Within rev-vdW-DF2, vanadium ditelluride (VTe2) (space group P6_3mc, no. 186) (+2.25% biaxial strain in the (0001) plane) (remark: doubtful: the average over energy may be far from the value at the Fermi level itself, and can even change the other way) is found to have a density of electronic states g(E) within roughly 0.2 eV on either side of the Fermi level of 0.794 states/eV per atom.

CuY (space group Cmcm, no. 63) (on the lattice of YAu) was studied in AM05, where its density of electronic states g(E) within roughly 0.2 eV on either side of the Fermi level equals 0.917 states/eV per atom and its Fermi-surface average of vF equals 2.848 10⁵ m/s.

Ni2AuSn4 (space group R-3m) was studied in DFT-LDA, where its density of electronic states g(E) within roughly 0.2 eV on either side of the Fermi level equals 0.383 states/eV per atom.

Within BLYP, Cu2RhTi (space group I4/mmm, no. 139) (-3% uniaxial strain along [100]) is found to have a density of electronic states g(E) within roughly 0.2 eV on either side of the Fermi level of 0.474 states/eV per atom, a Fermi-surface average of vF of 3.507 10⁵ m/s, a strain energy Es of 3.501 meV atom⁻¹ and a stress along the uniaxial loading direction (positive for tension) of -2.553 GPa.